First-principles data

Formula & Method & Remark & Harmonic free energy of adsorption at 10 Pa (200 °C) [eV] & Harmonic free energy of adsorption at 10 Pa (300 °C) [eV] & Harmonic free energy of adsorption at 10 Pa (400 °C) [eV] \\
\hline
SiCl2 adsorbed on Ru(0001) & RPBE//rev-vdW-DF2 & the same calculation in rev-vdW-DF2 missed its lab check on binding energies & -1.19 & -0.93 & -0.68 \\
SiCl3I adsorbed on the Si-terminated NiSi2(111) surface & r2SCAN+rVV10//rev-vdW-DF2 & the same calculation in rev-vdW-DF2 missed its lab check on binding energies & 0.77 & 1.02 & 1.27 \\
Al(CH3CH(CH2)CH3)Cl2 fragment on the aluminum/Rh-terminated RhAl(110) surface & r2SCAN+rVV10//rev-vdW-DF2 & the same calculation in rev-vdW-DF2 missed its lab check on binding energies & -0.88 & -0.59 & -0.31 \\
TaCl3 adsorbed on the Al-terminated Al3Ta(110) surface & r2SCAN+rVV10//rev-vdW-DF2 & the same calculation in rev-vdW-DF2 missed its lab check on binding energies & -2.59 & -2.33 & -2.07 \\
CH3NH2 adsorbed on the Si-terminated CoSi2(111) surface & rev-vdW-DF2 & this method missed its lab check on binding energies & 0.09 & 0.34 & 0.58 \\
MoOBr3 surface species on an MoSi2(112) slab (tetragonal, Si-terminated) & RPBE//rev-vdW-DF2 & the same calculation in rev-vdW-DF2 missed its lab check on binding energies; some starts fell apart, so it may be short-lived & -0.42 & -0.11 & 0.20 \\
cyclic adsorbate cyclo[CH2CH2CH2CH2CHCH] on a Mo(321) slab & optB88-vdW//rev-vdW-DF2 & the same calculation in rev-vdW-DF2 missed its lab check on binding energies & -0.56 & -0.29 & -0.02 \\
atomic Cl adsorbed on Si/Ti-terminated C54-TiSi2(131) (axes a < b < c) & optB88-vdW//rev-vdW-DF2 & the same calculation in rev-vdW-DF2 missed its lab check on binding energies & -3.35 & -3.15 & -2.95 \\
SiCl2 on the Ni/Si-terminated NiSi(010) surface (b < a < c setting) & RPBE//rev-vdW-DF2 & the same calculation in rev-vdW-DF2 missed its lab check on binding energies & -0.57 & -0.31 & -0.04 \\
cyclo[CH2CH2CH2CHCH] adsorbed on N-terminated ε-TaN(10-11) & RPBE//rev-vdW-DF2 & the same calculation in rev-vdW-DF2 missed its lab check on binding energies & 0.66 & 0.94 & 1.22 \\
Al/Ni-terminated NiAl(110) with adsorbed Ni(CO)4 & optB88-vdW//rev-vdW-DF2 & the same calculation in rev-vdW-DF2 missed its lab check on binding energies & 0.72 & 0.98 & 1.23 \\
Zn(C2H5)Cl on Ir(111) & rev-vdW-DF2 & this method missed its lab check on binding energies; a bond is so stretched that an adsorbate may be little more than its pieces; some starts fell apart, so it may be short-lived & -0.42 & -0.19 & 0.04 \\
cyclo[CH2CH2CH2CH2CHCH] adsorbate on tetragonal WSi2(112) with Si termination & r2SCAN+rVV10//rev-vdW-DF2 & the same calculation in rev-vdW-DF2 missed its lab check on binding energies & -0.16 & 0.12 & 0.40 \\
BCl3 adsorbed on Ni(111) & rev-vdW-DF2 & this method missed its lab check on binding energies & 0.06 & 0.30 & 0.54 \\
CH3Cl on Rh(111) & optB88-vdW//rev-vdW-DF2 & the same calculation in rev-vdW-DF2 missed its lab check on binding energies & 0.46 & 0.67 & 0.88 \\
SiO adsorbed on the Si-terminated TaSi2(10-12) surface & rev-vdW-DF2 & this method missed its lab check on binding energies & -1.45 & -1.20 & -0.95 \\
CH2CNH adsorbed on Cu(111) & r2SCAN+rVV10//rev-vdW-DF2 & the same calculation in rev-vdW-DF2 missed its lab check on binding energies & 0.17 & 0.45 & 0.72 \\
adsorbed RuCl4 on the Ru/Si-terminated (110) surface of CsCl-type RuSi & optB88-vdW//rev-vdW-DF2 & the same calculation in rev-vdW-DF2 missed its lab check on binding energies & -2.82 & -2.54 & -2.25 \\
Al(CH3CH(CH3)O)(CH3)2 adsorbate on a γ-TiAl(110) slab with a terminating Al layer & rev-vdW-DF2 & this method missed its lab check on binding energies & -0.36 & -0.05 & 0.26 \\
HCl adsorbed on Al-terminated RuAl(100) & rev-vdW-DF2 & this method missed its lab check on binding energies & 0.67 & 0.86 & 1.06 \\
adsorbed SiH2Cl2 on the Si-terminated (011) surface of MnP-type RhSi (axis convention b < a < c) & r2SCAN+rVV10//rev-vdW-DF2 & the same calculation in rev-vdW-DF2 missed its lab check on binding energies; some starts fell apart, so it may be short-lived & 0.63 & 0.86 & 1.08 \\
cyclo[CH(CH3)CH2CH2CH2CH2] adsorbed on Sc/Si-terminated ScSi(010) (axes c < a < b) & r2SCAN+rVV10//rev-vdW-DF2 & the same calculation in rev-vdW-DF2 missed its lab check on binding energies & 0.58 & 0.84 & 1.10 \\
SiI3N(CH3)2 adsorbed on the Si-terminated Mo3Si(110) surface & rev-vdW-DF2 & this method missed its lab check on binding energies; an adsorbate has partly split & -0.02 & 0.29 & 0.60 \\
CH3NCH2 adsorbed on the Si-terminated TiSi(210) surface (b < c < a) & rev-vdW-DF2 & this method missed its lab check on binding energies & -0.36 & -0.08 & 0.19 \\
atomic F adsorbed on Al-terminated θ-CuAl2(001) & r2SCAN+rVV10//rev-vdW-DF2 & the same calculation in rev-vdW-DF2 missed its lab check on binding energies & -4.47 & -4.27 & -4.07 \\
NiCl2 adsorbate on Ni-terminated δ-Ni2Si(100) (lattice axes b < a < c) & rev-vdW-DF2 & this method missed its lab check on binding energies & -2.58 & -2.31 & -2.05 \\